First-principles data

Ga3AlO6 (space group R3) was studied in r2SCAN meta-GGA, where its cell volume per atom equals 9.4 Å³/atom.

rhombohedral SrPtF6 (space group R-3, no. 148) was studied in r2SCAN meta-GGA, where its cell volume per atom equals 15.7 Å³/atom.

orthorhombic GdSeI (space group Pmmn, no. 59) was studied in r2SCAN+rVV10, where its cell volume per atom equals 35.9 Å³/atom.

orthorhombic Ca4Bi2Se (space group Pbam, no. 55) was studied in r2SCAN+rVV10, where its cell volume per atom equals 32.8 Å³/atom.